DFT results

* BaIr$_{2}$In$_{2}$ (space group #139): r2SCAN 5p-projected electron count per Ba site in the occupied bands 5.9, barium 5p band centre (filled states only, Fermi level at zero) -13.28 eV, 5d-projected electron count per Ir site in the occupied bands 8.2, iridium 5d band centre (filled states only, Fermi level at zero) -2.50 eV, 5s-projected electron count per In site in the occupied bands 1.2, indium 5s band centre (filled states only, Fermi level at zero) -5.89 eV
* CaLaY14 (space group Amm2): r2SCAN 5d-projected electron count per La site in the occupied bands 2.7, lanthanum 5d band centre (filled states only, Fermi level at zero) -1.03 eV, 4f-projected electron count per La site in the occupied bands 0.1, lanthanum 4f band centre (filled states only, Fermi level at zero) -0.55 eV, 4d-projected electron count per Y site in the occupied bands 2.0, yttrium 4d band centre (filled states only, Fermi level at zero) -0.93 eV
* GdTaO$_{4}$ (space group #36): r2SCAN 5d-projected electron count per Gd site in the occupied bands 1.1, centroid of the occupied Gd 5d PDOS (E$_{VBM}$ = 0) -2.63 eV, 4f-projected electron count per Gd site in the occupied bands 7.1, centroid of the occupied Gd 4f PDOS (E$_{VBM}$ = 0) -2.52 eV, 5d-projected electron count per Ta site in the occupied bands 2.3, centroid of the occupied Ta 5d PDOS (E$_{VBM}$ = 0) -3.68 eV
* CaRhIr2Ga4 (space group R-3m): r2SCAN 4d-projected electron count per Rh site in the occupied bands 8.4, rhodium 4d band centre (filled states only, Fermi level at zero) -3.21 eV, 5d-projected electron count per Ir site in the occupied bands 8.1, iridium 5d band centre (filled states only, Fermi level at zero) -3.03 eV, 4s-projected electron count per Ga site in the occupied bands 1.1, gallium 4s band centre (filled states only, Fermi level at zero) -7.32 eV
* ReGa3 (space group P42/mnm): r2SCAN 5d-projected electron count per Re site in the occupied bands 6.2, rhenium 5d band centre (filled states only, Fermi level at zero) -2.89 eV, 4s-projected electron count per Ga site in the occupied bands 1.1, gallium 4s band centre (filled states only, Fermi level at zero) -6.30 eV, 4p-projected electron count per Ga site in the occupied bands 1.9, gallium 4p band centre (filled states only, Fermi level at zero) -3.73 eV
* TaNbVRu (space group #99): r2SCAN 5d-projected electron count per Ta site in the occupied bands 3.9, tantalum 5d band centre (filled states only, Fermi level at zero) -2.55 eV, 4d-projected electron count per Nb site in the occupied bands 4.2, niobium 4d band centre (filled states only, Fermi level at zero) -2.45 eV, 3d-projected electron count per V site in the occupied bands 3.9, vanadium 3d band centre (filled states only, Fermi level at zero) -1.45 eV
* MgFe$_{6}$Ge$_{4}$ (space group #166): r2SCAN 3d-projected electron count per Fe site in the occupied bands 6.8, iron 3d band centre (filled states only, Fermi level at zero) -2.99 eV, 4s-projected electron count per Ge site in the occupied bands 1.5, germanium 4s band centre (filled states only, Fermi level at zero) -9.68 eV, 4p-projected electron count per Ge site in the occupied bands 3.4, germanium 4p band centre (filled states only, Fermi level at zero) -4.24 eV
* Sc3SnCN (space group P-3m1): r2SCAN 2p-projected electron count per C site in the occupied bands 3.4, carbon 2p band centre (filled states only, Fermi level at zero) -1.22 eV, 2p-projected electron count per N site in the occupied bands 4.3, nitrogen 2p band centre (filled states only, Fermi level at zero) -4.01 eV
* Pt$_{2}$SbAs (space group #156): r2SCAN 4s-projected electron count per As site in the occupied bands 1.7, arsenic 4s band centre (filled states only, Fermi level at zero) -11.45 eV, 4p-projected electron count per As site in the occupied bands 3.4, arsenic 4p band centre (filled states only, Fermi level at zero) -4.00 eV
* Sc7Zr5 (space group Cm): r2SCAN 3d-projected electron count per Sc site in the occupied bands 1.8, scandium 3d band centre (filled states only, Fermi level at zero) -0.99 eV, 4d-projected electron count per Zr site in the occupied bands 3.3, zirconium 4d band centre (filled states only, Fermi level at zero) -1.19 eV
* Y2Pt2BiSb (space group Pm): r2SCAN 6p-projected electron count per Bi site in the occupied bands 3.6, bismuth 6p band centre (filled states only, Fermi level at zero) -3.41 eV, 5s-projected electron count per Sb site in the occupied bands 1.6, antimony 5s band centre (filled states only, Fermi level at zero) -10.31 eV, 5p-projected electron count per Sb site in the occupied bands 3.6, antimony 5p band centre (filled states only, Fermi level at zero) -3.64 eV
* RhZrTe$_{2}$ (space group #14): r2SCAN+rVV10 5p-projected electron count per Te site in the occupied bands 4.2, tellurium 5p band centre (filled states only, Fermi level at zero) -3.08 eV